Calculated properties

The neutral calcium self-interstitial in tetragonal CaTi2Ir3 (space group #123) (54-atom host supercell) was studied in HSE06 (remark: doubtful), where its density of states within about 0.4 eV of the Fermi level equals 0.310 states/eV per atom. Palladium replacing platinum (site 2 of 3) in tetragonal MoPt5Cu4 (space group #123) (doped with 20% palladium) was studied in r2SCAN+SOC, where its density of states within about 0.4 eV of the Fermi level equals 0.796 states/eV per atom. Germanium replacing arsenic (site 3 of 4) in monoclinic CoPdAs6 (space group #12) (1/24 substitution) was studied in OFR2, where its density of states within about 0.4 eV of the Fermi level equals 0.357 states/eV per atom. Within rVV10, indium replacing tungsten in hexagonal TiW2NbSe8 (space group #187) (doped with 25% indium) is found to have a density of states within about 0.4 eV of the Fermi level of 0.447 states/eV per atom. Within BEEF-vdW, silver replacing indium in hexagonal Y3Rh3In2 (space group #193) (1/8 substitution) is found to have a density of states within about 0.4 eV of the Fermi level of 0.670 states/eV per atom. Palladium replacing nickel (site 1 of 5) in tetragonal Cr3Ni12Zn (space group #123) (doped with 4.17% palladium) was studied in PBEsol, where its density of states within about 0.4 eV of the Fermi level equals 1.200 states/eV per atom, its spin polarisation near the Fermi level equals 50.36 %, its net spin moment of the cell equals 9.458 μB and its largest spin moment on one atom equals 2.353 μB. Within AM05, tetragonal RhPt3Zn4 (space group #123) is found to have a density of states within about 0.4 eV of the Fermi level of 0.260 states/eV per atom. The neutral copper vacancy in monoclinic Cu2ZnSnSeTe3 (space group #8) (32-atom host supercell) was studied in PBEsol, where its density of states within about 0.4 eV of the Fermi level equals 0.292 states/eV per atom. rhombohedral Co4PtNi3 (space group #160) was studied in r2SCAN, where its density of states within about 0.4 eV of the Fermi level equals 0.984 states/eV per atom, its spin polarisation near the Fermi level equals -71.45 % and its largest spin moment on one atom equals 2.002 μB. Within r2SCAN+D3(BJ), the neutral bismuth vacancy in tetragonal CaCu2Bi2O4Se2 (space group #139) (33-atom host supercell) is found to have a density of states within about 0.4 eV of the Fermi level of 0.695 states/eV per atom. cubic TiCo7Al8 (space group #227) (dopants far apart) was studied in r2SCAN+rVV10 (remark: doubtful), where its density of states within about 0.4 eV of the Fermi level equals 0.447 states/eV per atom, its spin polarisation near the Fermi level equals 45.07 %, its net spin moment of the cell equals 6.07 μB and its largest spin moment on one atom equals 0.864 μB. Within BEEF-vdW, tetragonal Sr2AuCu3As4 (space group #115) is found to have a density of states within about 0.4 eV of the Fermi level of 0.349 states/eV per atom. monoclinic Ti2Te (space group #12) was studied in PBEsol, where its density of states within about 0.4 eV of the Fermi level equals 0.990 states/eV per atom. Within HSE06, the neutral nitrogen vacancy (site 3 of 5) in monoclinic Ga2Al4N5As (space group #8) (24-atom host supercell) is found to have a density of states within about 0.4 eV of the Fermi level of 0.114 states/eV per atom. Pb substituting for In (site 1 of 2) in Ca2In3 (space group Fdd2) (1 in 18) was studied in HSE06, where its density of states within about 0.4 eV of the Fermi level equals 0.349 states/eV per atom. The neutral antimony vacancy in tetragonal La6SnSb (space group #123) (32-atom host supercell) was studied in PBEsol, where its density of states within about 0.4 eV of the Fermi level equals 1.212 states/eV per atom. The neutral gold vacancy (site 2 of 4) in triclinic Ca3Au8Si3 (space group #2) (28-atom host supercell) was studied in PBEsol, where its density of states within about 0.4 eV of the Fermi level equals 0.388 states/eV per atom. Within HSE06, zinc replacing tin in rhombohedral Sc4RuRh2Sn (space group #166) (1/4 substitution) is found to have a density of states within about 0.4 eV of the Fermi level of 0.385 states/eV per atom. K substituting for Sr in SrRh2B2N (space group I4/mmm) (1 in 5) was studied in v2-sregTM, where its density of states within about 0.4 eV of the Fermi level equals 0.331 states/eV per atom. Within HSE06, the neutral aluminum vacancy in tetragonal Sc2Ga2Al (space group #127) (30-atom host supercell) is found to have a density of states within about 0.4 eV of the Fermi level of 0.390 states/eV per atom. Within OFR2, trigonal La2Al2PbGe3 (space group #156) is found to have a density of states within about 0.4 eV of the Fermi level of 0.509 states/eV per atom. Cu substituting for Ni (site 1 of 4) in Co2PtNi9 (space group P4/mmm) (11.1% Cu) was studied in WC, where its density of states within about 0.4 eV of the Fermi level equals 1.345 states/eV per atom, its spin polarisation near the Fermi level equals -64.20 %, its net spin moment of the cell equals 8.713 μB and its largest spin moment on one atom equals 1.755 μB. Within HSE06, palladium replacing titanium in B11 TiAu (1/16 substitution) is found to have a density of states within about 0.4 eV of the Fermi level of 0.457 states/eV per atom. Gallium replacing zinc in tetragonal MgSc2Zn (space group #99) (1/8 substitution) was studied in r2SCAN+rVV10, where its density of states within about 0.4 eV of the Fermi level equals 0.863 states/eV per atom.